We ran PBEsol on r2SCAN geometries on P on Ti's site in amorphous Ti42C17N41 (mean over sites) (remark: not checked against measurements; a learned potential made the glass; sites were chosen for an easy hop of the host's atom) and found that its migration barrier into a neighboring Ti vacancy is 1.66 eV. We ran PBEsol on orthorhombic NiNbSi [Pnma] (r²SCAN meta-GGA geometry, axes labelled c, a, b from longest to shortest) and found that its vF (Fermi-surface average) is 2.46 ×10⁵ m/s. We ran LC-ωPBE-D3(BJ)/SMD//B3LYP-D4 on the breaking of the silicon-silicon bond in SiH₂F-SiH₃ (a molecular model of silicon) by liquid water (associative mechanism, in pure water, 3 extra water molecules treated explicitly) (remark: this method missed its lab check; the vibrations don't confirm a saddle) and found that its ΔG‡ of TS2 (Si–Si scission, 25 °C) measured from the separated reactants is 104.5 kJ mol⁻¹. When the Σ93 (825)[11-2] symmetric tilt grain boundary in fcc Ir is calculated with r2SCAN (remark: not checked against measurements), the interfacial work of separation is 4.59 J/m². We ran HSE06 on a Co-for-Zr substitution in monoclinic zirconium oxide [P2₁/c] (net spin moment: 5 μB for charge 0, 4 μB for charge -1) (remark: the host also self-traps holes; such energies were too low in their lab check) and found that its vertical optical transition energy for hole ionization at q = 0 is 2.21 eV. We ran LAK on r2SCAN geometries on an O atom (bonded to 1 Ga and 2 Zn; 3.22 Å from the defect) at an O vacancy (charge +2; the missing O was bonded to 2 Ga and 2 Zn; nearest metals Zn at 2.4 Å, Ga at 2.4 Å, Zn at 2.5 Å, Ga at 3.0 Å and Zn at 3.1 Å) in amorphous indium gallium zinc oxide with an atomic ratio of In:Ga:Zn = 1:3:6 (remark: such values missed their lab check; a learned potential made the glass) and found that its ¹⁷O quadrupolar coupling constant C_Q is 4.59 MHz. When the gas-phase reaction ZrF4(NMe3) → ZrF4 + NMe3 is calculated with a collision-limit estimate on CCSD(T)//PBE0-D3(BJ) (remark: not checked against measurements), the maximum possible log10 k∞ at 200 °C, k∞ in s⁻¹ is 5.2, the maximum possible log10 k∞ at 300 °C, k∞ in s⁻¹ is 7.5 and the maximum possible log10 k∞ at 400 °C, k∞ in s⁻¹ is 9.1. When interstitial N in monoclinic HfO2 [P21/c] (charge +2, spin 1/2, about C1 symmetry, nucleus: Hf with 7 O at 2.03 to 2.43 Å, 3.28 Å from the atom with the most spin) is calculated with HSE06 (remark: the isotropic part lacks core polarization), the smallest-magnitude principal value of the ¹⁷⁷Hf hyperfine tensor is 8.86 MHz, the intermediate-magnitude principal value of the ¹⁷⁷Hf hyperfine tensor is 9.00 MHz and the hafnium-177 hyperfine interaction tensor eigenvalue farthest from zero is 12.5 MHz. When a Zn atom (bonded to 4 O at 1.92 to 2.10 Å) in amorphous InGaZnO₄ with a low mass density of 5.53 g cm⁻³ (quenched structure 4, no defects) is calculated with r2SCAN with semicore states (remark: such values missed their lab check; a learned potential made the glass; the sign means little, as η is near 1), the QCC C_Q for Zn-67 is 22.4 MHz. We ran r2SCAN-D4/SMD//B3LYP-D4 on the aqueous cleavage of the Si-O bond of Si(OSiH3)2(SiH3)-OSiH3 (a cluster model of silicon's native oxide) by HF2⁻ (with 3 extra explicit water molecules and 1 M etchant, via an associative route) (remark: this method missed its lab check; the change with temperature is unreliable) and found that its log10 of the Eyring rate constant per bond (s⁻¹) at 80 °C and 1 M etchant is 3.5. When a C atom (in C2H6N; bonded to 3 H and N; one of 2 alike) of the adsorbed product of the step SiMe3(NMe2) → SiMe3* + NMe2* on bare GaAs(110) (coverage 0.74 per nm²) is calculated with HSE06 ΔSCF on r2SCAN+rVV10 geometries (remark: not checked against measurements; the product may have lower forms), the C 1s core-level shift (CLS) from the C site with 3 H and one N as nearest neighbors in an isolated DMATMS molecule is -1.48 eV. We ran ωB97M-V//r2SCAN+rVV10 on B₂H₆ on the Si(100)-(2×1):Cl surface, one Cl on every dimer atom (adsorbed without dissociation, 0.85/nm²) (remark: not checked against measurements) and found that its E_ads (negative for stable adsorption) is -0.21 eV. We ran vdW-DF2 on AlCl₃ on θ-TaN(0001) with a full NH layer in place of the next N layer (adsorbed without dissociation, 1.12/nm²) (remark: not checked against measurements; an idealized termination; a bond of the surface opens) and found that its E(adsorbate/surface) − E(surface) − ½E(Al₂Cl₆) is -0.94 eV. When gaseous GaC3Cl2H9OSi in the saturated vapor over solid Ga2(OSiMe3)2Cl4 (hypothetical molecular crystal isostructural with its aluminum counterpart, space group P21/c, 2 formula units per primitive cell) is calculated with PBE0-D4//rev-vdW-DF2 (remark: the same calculation in rev-vdW-DF2 missed its lab check on differences between like compounds; melting and decomposition are ignored; this method overstates metal-organics' vapor pressures, on average over tenfold), the mole fraction in the saturated vapor at a total pressure of 1 Torr is 5e-11. We ran transition-state theory on rev-vdW-DF2//r2SCAN+rVV10 on the reaction N-H* + SiH3Cl → N-SiH3* + HCl on amorphous Si3N4 with 4.3 NH2 and 4.3 NH per nm² (1.16 nm² cell, gas at 10 Pa) (remark: this method missed its lab check on sticking probabilities; its edge-sharing tetrahedra may be unusually reactive; one patch of a glass that a learned potential made; the adsorbed by-product has given its proton to another atom; the slab has a lower form) and found that its log10 of the net rate per site in s⁻¹ at 150 °C, for this reaction in the absence of competing ones is 0.7, its log10 of the net rate per site in s⁻¹ at 250 °C, for this reaction in the absence of competing ones is 0.6, its log10 of the net rate per site in s⁻¹ at 350 °C, for this reaction in the absence of competing ones is 0.5 and its log10 of the net rate per site in s⁻¹ at 450 °C, for this reaction in the absence of competing ones is 0.5. We ran LDA on Zr-doped polar orthorhombic HfO₂ (Pca2₁) with Zr on 50% of cation sites (at zero stress, single quasirandom Hf₁₆Zr₁₆O₆₄ supercell without domain walls, tensor axes: 1 long axis, 3 along P (P = 0 in fluorite)) (remark: not checked against measurements) and found that its elastic tensor component C11 is 419 GPa, its elastic tensor component C22 is 407 GPa, its elastic tensor component C33 is 388 GPa, its elastic tensor component C23 is 137 GPa, its elastic tensor component C13 is 133 GPa and its elastic tensor component C12 is 171 GPa. When an O atom (bonded to 1 Ga and 3 Zn; 2.70 Å from the defect) at an O vacancy (charge 0; the missing O was bonded to 1 In and 2 Ga; nearest metals Ga at 1.6 Å, Ga at 1.6 Å, In at 2.7 Å, Ga at 3.2 Å and Zn at 3.3 Å) in amorphous indium gallium zinc oxide with an atomic ratio of In:Ga:Zn = 2:1:2 is calculated with r2SCAN (remark: not checked against measurements; a learned potential made the glass; with the core hole its sign may differ), the O 1s XPS binding energy shift (initial-state approximation) referenced to the mean of all O sites in the defect-free film is 0.54 eV and the O 1s binding energy shift without final-state effects, relative to the same atom in the absence of the defect is 0.02 eV. We ran ωB97X-D3(BJ) on gaseous SiCl3(OSiH3)⁺ (doublet, cation of: trichloro(siloxy)silane) and found that its highest Cl Hirshfeld spin population is 0.37 and its Hirshfeld spin population on the siloxo ligand is 0.60. We ran transition-state theory on optB88-vdW//r2SCAN+rVV10 on the reaction C4H10O3P* + H2 → BuPO3H2 + H* at a full inhibitor layer of butylphosphonic acid (bound by BuPO3H2 → PC4H10O3* + ½ H2; 5.4 per nm²) on Cu(111) (clean surface) (supercell area 1.48 nm², p_gas = 10 Pa) (remark: r2SCAN+rVV10 missed its lab check on layers' densities and losses; the saddle may be that of another motion; the top comes before the co-reactant splits) and found that its base-10 logarithm of the reverse rate coefficient in s⁻¹ at 250 °C is 2.1 and its log10 of the reaction probability at 250 °C is -12.7. When Pd3Tl2Se2 [R-3m] (r2SCAN structure) is calculated with PBEsol, the vF (Fermi-surface average) is 4.18 ×10⁵ m/s. When an N atom (in C3H9HfNO; bonded to 2 C and Hf) of the adsorbed product of the step (O)2Hf(NEtMe)2* + H2O → (O)2Hf(NEtMe)(OH)* + HNEtMe (earlier: Hf(NEtMe)4 binds at O-H and loses NEtMe as HNEtMe, then the grafted group loses NEtMe as HNEtMe to another O-H) on amorphous SiO2 with 4.1 OH per nm² (coverage 0.69 per nm²) is calculated with HSE06 ΔSCF on r2SCAN+rVV10 geometries (remark: its lab check passed, but had no case like this; one small patch, and a learned potential made the glass; the surface is metastable, as it has a lower form; the product may have lower forms), the N 1s binding energy (referenced to the vacuum level of the adsorbate-free surface, calibrated to one measured line) is 403.41 eV. When the reaction Si-OH + HF → Si-F + H2O of one molecule with one Si-OH bond in amorphous SiO₂ (OH/Si = 1/6, modeled as Si₃₆O₇₅H₆) (at one 1.61 Å bond picked as typical, with the attacked Si bonded to 4 O, and the leaving O to 1 H and 1 Si at an angle of 127° to the bond, in the product) is calculated with r2SCAN+rVV10 (remark: the glass is a bond-switching model), the QTAIM charge of the attacked Si center is 3.27 e and the Bader charge q of the F from the incoming molecule is -0.85 e. When an ordered monolayer of the amine C18H39N (R-NH2 → RNH2*, R = octadecyl) on bare monoclinic WO₃(001) substrate (areal density 1.84 nm⁻², 1-molecule supercell) is calculated with rev-vdW-DF2 (remark: this kind of calculation missed its lab check; such changes were mostly too negative), the ΔWF upon coating (vacuum-level offset, band bending not included) is -1.29 eV. We ran r2SCAN on an O atom (neighbours Ga at 1.85 Å (which has 3 O), Ga at 1.87 Å (5 O), Ga at 1.99 Å (6 O); 2.9 Å from the defect) at an O vacancy holding one H (charge 0; as H on metal; the missing O was bonded to 3 Ga; nearest metals Ga at 1.6 Å, Ga at 1.8 Å, Ga at 2.0 Å, Ga at 3.2 Å and Ga at 3.4 Å) in Ga₂O₃ in the amorphous state (remark: not checked against measurements; a learned potential made the glass; this form is never the stable one in HSE06) and found that its ¹⁷O isotropic hyperfine coupling constant is -50.6 MHz, its oxygen-17 principal hyperfine parameter A of smallest magnitude is -37.9 MHz, its intermediate-magnitude principal value of the ¹⁷O hyperfine tensor is -38.0 MHz and its oxygen-17 principal hyperfine parameter A of largest magnitude is -76.0 MHz.